Ba5P4 (Cmce)
functional: DFT (r2SCAN)
shear modulus of elasticity: 19 GPa
modulus of elasticity in tension: 50 GPa

PdAl2 (Fm-3m)
functional: MS2
volume per atom: 17.1 Å³/atom

Cu4 Ni1 Se4 (I-42m)
functional: DFT (r2SCAN)
net magnetic moment μ: 0.00 μB per atom

Al1 Fe3 Li4 O8 (R-3m)
functional: hybrid DFT (HSE06)
crystallographic density Dx: 4.12 g cm⁻³
energy above the lowest-energy combination of other phases: 40 meV/atom

Bi1 Ca2 Mn1 O6 (Cmc2_1)
functional: hybrid DFT (HSE06)
ΔEf: -2.04 eV per atom

C6H6O8N4 (P-1)
functional: r2SCAN+rVV10
calculated energy band gap: 3.29 eV

Al1 Mg1 O4 Sc1 (R3m)
functional: DFT (r2SCAN)
net magnetic moment μ: 0.00 μB per atom

KCa(CO3)F (P-6m2)
functional: hybrid DFT (HSE06)
calculated minimum direct band gap: 6.17 eV